Simulation summary

Within LDA, YRuIr (Imma) (+3% equibiaxial strain in (001), other strain components zero) is found to have a computed band-gap energy of 0.0 eV.
Within r2SCAN, Al3GaS4Te2 (Cm) is found to have a computed band-gap energy of 0.4 eV.
Ca2LaTaO6 (R-3) was studied in PBEsol, where its computed band-gap energy equals 3.8 eV.
TaVPd2Al2 (P-4m2) was studied in HSEsol+SOC, where its computed band-gap energy equals 0.3 eV.
Within GW (G0W0@HSE06), PbTiS3 (P4mm) is found to have a computed band-gap energy of 1.5 eV.
Within WC, Au5Sn (C2/m) is found to have a computed band-gap energy of 0.0 eV. When Au5Sn (R32) is measured, the band gap is 0 eV (a metal, no gap).
Within HSE12, Ti2Au2CuZnAl2 (P-4m2) (at the lattice parameters of Sc2Au2CuZnAl2) is found to have a computed band-gap energy of 0.0 eV.
Within HSE06, Sr2Mg2SiGe (Pmc21) is found to have a computed band-gap energy of 0.4 eV.